crystal & system & theory & remark & log10 of the equilibrium fractional coverage of the molecular (non-dissociated) precursor state at 250 °C, ignoring its reactions \\
\hline
amorphous SiO2 with 4.1 OH per nm² & tricarbonyl(trimethylenemethane)ruthenium adsorbed on a full inhibitor layer of 1,2,4-triazole (bound by triazole + OH* → C2H2N3* + H2O; 3.4 per nm²), less one molecule per cell,, 1.45 nm² cell, gas at 10 Pa & transition-state theory on rev-vdW-DF2//r2SCAN+rVV10 & not checked against measurements; one patch of a glass that a learned potential made; the slab has a lower form; with estimated vibrations & -8.6 \\